Calculated properties

At the DFT (r2SCAN) level, tetragonal Mg₄Zn₁₁BeS₁₆ (I4̄2m, No. 121) shows a volumetric mass density of 3.48 g/cc, a signed distance to the hull of all other phases (positive above) of 25 meV atom⁻¹ and an atomisation energy per atom of 3.45 eV per atom.
According to DFT (r2SCAN), hexagonal Mg₃AlMo₄N₈ (P6₃/mmc, No. 194) has a volumetric mass density of 6.49 g/cc, a signed distance to the hull of all other phases (positive above) of 89 meV atom⁻¹, an atomisation energy per atom of 5.33 eV per atom and a total DOS at the Fermi energy of 0.24 per eV per atom.
At the r²SCAN+rVV10 level, monoclinic SiSe₂ (P2₁/c, No. 14) shows a volumetric mass density of 3.80 g/cc, a signed distance to the hull of all other phases (positive above) of -500 meV atom⁻¹ and an atomisation energy per atom of 3.91 eV per atom. Measurements on SiSe2 (Ibam) find a density of 3.65 g/cm³. Measurements on SiSe2 (phase not stated) find a cohesive energy of 3.61 eV per atom (heats of formation).
At the r²SCAN+rVV10 level, rhombohedral Pb₃Bi₂Po₂S₄ (R3̄m, No. 166) shows a volumetric mass density of 8.18 g/cc, a signed distance to the hull of all other phases (positive above) of 2 meV atom⁻¹ and an atomisation energy per atom of 3.36 eV per atom.
According to r²SCAN+rVV10, SbAsS3 (Pnma) has a volumetric mass density of 4.11 g/cc, a signed distance to the hull of all other phases (positive above) of 36 meV atom⁻¹ and an atomisation energy per atom of 3.23 eV per atom. In experiments on SbAsS3 (getchellite, P21/c), the density is 3.92 g/cm³ (measured specific gravity).
According to DFT (r2SCAN), monoclinic Zr₈Ge₇OsO₃₂ (C2, No. 5) has a volumetric mass density of 6.35 g/cc, a signed distance to the hull of all other phases (positive above) of 39 meV atom⁻¹ and an atomisation energy per atom of 6.29 eV per atom.
At the PBE0 level, tetragonal Zr₈NbSi₇O₃₂ (I4̄, No. 82) shows a volumetric mass density of 5.31 g/cc and a signed distance to the hull of all other phases (positive above) of 92 meV atom⁻¹.
According to DFT (r2SCAN), tetragonal Nb₂W₃Mo₄ (I4/mmm, No. 139) has a volumetric mass density of 12.78 g/cc, a signed distance to the hull of all other phases (positive above) of 11 meV atom⁻¹, an atomisation energy per atom of 6.67 eV per atom and a total DOS at the Fermi energy of 0.51 per eV per atom.
According to r²SCAN+U, Sr16Ni15FeO48 (Cm) has a volumetric mass density of 5.35 g/cc and a signed distance to the hull of all other phases (positive above) of 8 meV atom⁻¹.
According to DFT (r2SCAN), orthorhombic Ti₄Ni₂P₃ (Amm2, No. 38) has a volumetric mass density of 5.67 g/cc, a signed distance to the hull of all other phases (positive above) of 15 meV atom⁻¹, an atomisation energy per atom of 5.37 eV per atom and a total DOS at the Fermi energy of 0.55 per eV per atom.
At the DFT (r2SCAN) level, Ba2GaN (Cmcm) shows a volumetric mass density of 5.23 g/cc, a signed distance to the hull of all other phases (positive above) of 199 meV atom⁻¹, an atomisation energy per atom of 3.35 eV per atom and a total DOS at the Fermi energy of 0.63 per eV per atom.
According to r²SCAN+rVV10, monoclinic C₆ON₄ (P2₁/c, No. 14) has a volumetric mass density of 1.56 g/cc, a signed distance to the hull of all other phases (positive above) of 761 meV atom⁻¹ and an atomisation energy per atom of 5.65 eV per atom.
At the DFT (r2SCAN) level, orthorhombic Ca₃In₂O₆ (Pmc2₁, No. 26) shows a volumetric mass density of 5.08 g/cc, a signed distance to the hull of all other phases (positive above) of 30 meV atom⁻¹ and an atomisation energy per atom of 5.14 eV per atom.
According to r²SCAN+D4, rhombohedral Sb₄Se₂S (R3̄m, No. 166) has a volumetric mass density of 5.72 g/cc, a signed distance to the hull of all other phases (positive above) of 32 meV atom⁻¹ and a total DOS at the Fermi energy of 0.02 per eV per atom.
According to r²SCAN+rVV10, tetragonal AgGaI₄ (I4̄, No. 82) has a volumetric mass density of 4.95 g/cc, a signed distance to the hull of all other phases (positive above) of -27 meV atom⁻¹ and an atomisation energy per atom of 2.48 eV per atom.
According to DFT (r2SCAN), Zr15PoO32 (P1) has a volumetric mass density of 6.04 g/cc, a signed distance to the hull of all other phases (positive above) of 8 meV atom⁻¹ and an atomisation energy per atom of 7.29 eV per atom.
At the DFT (r2SCAN) level, tetragonal Fe₈Co (I4/mmm, No. 139) shows a volumetric mass density of 8.01 g/cc, a signed distance to the hull of all other phases (positive above) of 2 meV atom⁻¹, an atomisation energy per atom of 4.73 eV per atom and a total DOS at the Fermi energy of 0.71 per eV per atom.
According to DFT (r2SCAN), hexagonal NaAuTe (P6₃/mmc, No. 194) has a volumetric mass density of 7.22 g/cc, a signed distance to the hull of all other phases (positive above) of 17 meV atom⁻¹, an atomisation energy per atom of 2.87 eV per atom and a total DOS at the Fermi energy of 0.03 per eV per atom.
According to DFT (r2SCAN), Zn3BeS4 (I-42m) has a volumetric mass density of 3.81 g/cc, a signed distance to the hull of all other phases (positive above) of 11 meV atom⁻¹ and an atomisation energy per atom of 3.52 eV per atom.
At the DFT (r2SCAN) level, cubic La₄Mg₃In (Im3̄m, No. 229) shows a volumetric mass density of 4.93 g/cc, a signed distance to the hull of all other phases (positive above) of 11 meV atom⁻¹, an atomisation energy per atom of 3.17 eV per atom and a total DOS at the Fermi energy of 1.06 per eV per atom.
At the DFT (r2SCAN) level, orthorhombic Cu₂ZnTiSe₄ (Pmn2₁, No. 31) shows a volumetric mass density of 5.24 g/cc, a signed distance to the hull of all other phases (positive above) of 73 meV atom⁻¹ and an atomisation energy per atom of 3.72 eV per atom.
According to r²SCAN+U, tetragonal Mg₇ZnNi₁₆O₃₂ (I4̄2m, No. 121) has a volumetric mass density of 5.03 g/cc and a signed distance to the hull of all other phases (positive above) of 33 meV atom⁻¹.
According to DFT (r2SCAN), tetragonal Ca₅Pt₂Sb (I4/mcm, No. 140) has a volumetric mass density of 5.38 g/cc, a signed distance to the hull of all other phases (positive above) of 12 meV atom⁻¹, an atomisation energy per atom of 4.01 eV per atom and a total DOS at the Fermi energy of 0.55 per eV per atom.
According to DFT (r2SCAN), orthorhombic TiFe₅ (Cmmm, No. 65) has a volumetric mass density of 7.46 g/cc, a signed distance to the hull of all other phases (positive above) of 33 meV atom⁻¹, an atomisation energy per atom of 4.74 eV per atom and a total DOS at the Fermi energy of 0.65 per eV per atom.